Computed values

* diamond cubic silicon, Pt_Si–S_Si center, charge 0, spin 1, about C3v symmetry, nucleus: Si with 4 Si at 2.35 to 2.36 Å, 6.05 Å from the atom with the most spin, mean of 3 alike: r2SCAN on HSE06 geometries (remark: the ground state is unsure; sensitive to the k-mesh; rough, as it's sensitive to the k-mesh; the isotropic part lacks core polarization) ²⁹Si a_iso -5.61 MHz, anisotropic ²⁹Si hyperfine constant b (A∥ = a + 2b) -0.96 MHz
* 4H-silicon carbide, Cl_C–P_Si center, 4H polytype, charge +1, spin 1/2, on the hexagonal site of C and the hexagonal site of Si, about Cs symmetry, nucleus: Si with 4 C at 1.89 to 1.90 Å, 2.65 Å from the atom with the most spin: PBEsol on HSE06 geometries (remark: the isotropic part lacks core polarization) ²⁹Si a_iso -1.29 MHz, anisotropic ²⁹Si hyperfine constant b (A∥ = a + 2b) -1.48 MHz